Calculated properties

- Sc2MoGa5 in I4mm, (100) surface, 6.1 Å film: DFT-HSE06 calculated band gap 0.0 eV
- Ti2MoWAg6Al6 in Fmmm, orthorhombic: DFT-r2SCAN calculated band gap 0.0 eV
- K2NiCl4 in I4/mmm, tetragonal: DFT-HSE06 calculated band gap 3.1 eV
- Fr3Y2LuS6 in C2/m, monoclinic: DFT-HSE06 calculated band gap 3.0 eV